Simulation summary

formula, symmetry, method, "Λ_50 (r2SCAN+U phonon BTE, 300 K) [nm]", "four-phonon contribution to the total scattering rate of heat-carrying phonons at 300 K (BTE, r2SCAN+U) [%]"
GdMoO4Cl, C2/m, r2SCAN+U, 14.7, 21.9